{"compound": "Te solute in Cu", "method": "DFT (r2SCAN)", "dγ_SF/dc [mJ/m² per at.%]": -9.82, "stacking-fault formation energy per unit area in the pure metal [mJ/m²]": 51.1, "lattice volume expansion per solute atom [Å3]": 13.4}
{"compound": "Ge solute in Cu", "method": "DFT (r2SCAN)", "dγ_SF/dc [mJ/m² per at.%]": -5.45, "stacking-fault formation energy per unit area in the pure metal [mJ/m²]": 51.1, "lattice volume expansion per solute atom [Å3]": 3.68}
{"compound": "Ag in Cu", "method": "DFT (r2SCAN)", "dγ_SF/dc [mJ/m² per at.%]": -0.428, "stacking-fault formation energy per unit area in the pure metal [mJ/m²]": 51.1, "lattice volume expansion per solute atom [Å3]": 6.21}
{"compound": "Ru solute in Cu", "method": "DFT (r2SCAN)", "dγ_SF/dc [mJ/m² per at.%]": 1.54, "stacking-fault formation energy per unit area in the pure metal [mJ/m²]": 51.1, "lattice volume expansion per solute atom [Å3]": 3.06}